Calculated properties

1. Ba2LuS3Br (P4/nmm): r2SCAN+rVV10 shifted to the HSE06 gap optical absorption edge at 1 μm⁻¹ (direct transitions only) 3.56 eV, calculated absorption threshold measured from the band-gap energy 0.25 eV, optical absorption edge at 10 μm⁻¹ (direct transitions only) 4.42 eV, linear absorption coefficient (direct transitions, 589 nm) 0.00 per μm, theoretical maximum power conversion efficiency of a 0.5 μm thick solar cell from direct absorption 0.9 %
2. Li2BaZrS4 (I-42m): r2SCAN shifted to the HSE06 gap optical absorption edge at 1 μm⁻¹ (direct transitions only) 3.92 eV, calculated absorption threshold measured from the band-gap energy 0.30 eV, optical absorption edge at 10 μm⁻¹ (direct transitions only) 4.18 eV, linear absorption coefficient (direct transitions, 589 nm) 0.00 per μm, theoretical maximum power conversion efficiency of a 0.5 μm thick solar cell from direct absorption 0.1 %
3. Cs2Pb2Br5F (Amm2): r2SCAN+rVV10 shifted to the HSE06 gap optical absorption edge at 1 μm⁻¹ (direct transitions only) 2.80 eV, calculated absorption threshold measured from the band-gap energy 0.07 eV, optical absorption edge at 10 μm⁻¹ (direct transitions only) 3.17 eV, linear absorption coefficient (direct transitions, 589 nm) 0.00 per μm, theoretical maximum power conversion efficiency of a 0.5 μm thick solar cell from direct absorption 6.8 %
4. C5H8N10 (P2_1): r2SCAN+rVV10 shifted to the HSE06 gap optical absorption edge at 1 μm⁻¹ (direct transitions only) 4.64 eV, calculated absorption threshold measured from the band-gap energy 0.01 eV, optical absorption edge at 10 μm⁻¹ (direct transitions only) 5.21 eV, linear absorption coefficient (direct transitions, 589 nm) 0.00 per μm, theoretical maximum power conversion efficiency of a 0.5 μm thick solar cell from direct absorption 0.0 %